Crystal	Symmetry	Functional	Result
hexagonal Ag2 Ga1 Sc1	P6<sub>3</sub>/mmc	DFT (r2SCAN)	unscreened Drude plasma frequency ħω_p 4.33 eV; lowest principal unscreened plasma frequency 3.14 eV; position of the lowest plasmon resonance 11.97 eV; solar-weighted absorptance of an optically thick sample 43 %; luminous transmittance of a 10 nm thick film 24 %; hyperbolic spectral bandwidth Δ(ħω) 0.00 eV
tetragonal La1 Si8 Sr3	P-4m2	DFT (r2SCAN)	unscreened Drude plasma frequency ħω_p 3.28 eV; lowest principal unscreened plasma frequency 2.04 eV; position of the lowest plasmon resonance 14.05 eV; plasmonic FOM (−Re ε/Im ε) at 633 nm 0.09; solar-weighted absorptance of an optically thick sample 44 %; luminous transmittance of a 10 nm thick film 34 %